- ZrTi2N3 (P4/mmm): WC calculated band gap E_g 0.00 eV
- Na2Mg2SbBi (P4mm): PBEsol (remark: without LO-TO splitting) highest optical phonon frequency at Γ 270 cm⁻¹
- Hf4AgCu (P4/mmm): LAK calculated band gap E_g 0.00 eV
- Ni2TaPO7 (Cm): HISS (remark: not the ground state) max. atomic spin moment m_s 1.785 μ_B
- hcp Fe (P63/mmc), +1.5% biaxial strain in the (11-20) plane, other dimensions held: PBEsol (remark: without LO-TO splitting) highest optical phonon frequency at Γ 310 cm⁻¹
- AuCu3 (Pmm2): PBEsol ρ(300 K) 3.5 micro-ohm cm [expt.: AuCu3 (Pm-3m): resistivity 2.9 μΩ cm (298 K, ordered, phonon part only)]
- In6P3SbAs2 (Cm): GFN1-xTB (tight binding) mean atomic volume 28.0 Å³ per atom
- Ca2CoO3 (P-3m1): rigid-ion Morse (force field) C44 80.73 GPa, polycrystalline Poisson's ratio ν (Hill average) 0.300, longitudinal sound velocity v_l (polycrystalline) 6.976 km/s, polycrystalline shear wave velocity 3.728 km/s, Debye temperature from elastic constants 537.5 K